Calculated properties

Task: estimate the LDA result for tetragonal YOCl (space group P4/nmm).
Answer: wavenumber of the lowest-lying optical phonon at the Brillouin zone centre (negative if imaginary) 109.6 1/cm, orientationally averaged electronic relative permittivity εr,∞ 4.511, n∞ (orientational average) 2.124 and birefringence (ne − no) -0.057